{"compound": "KCuBr₃", "space_group": "#14", "method": "r²SCAN+rVV10", "formation energy [eV/atom]": -1.0}
{"compound": "V₂RuPt₈", "space_group": "#12", "method": "DFT (r2SCAN)", "formation energy [eV/atom]": -0.3}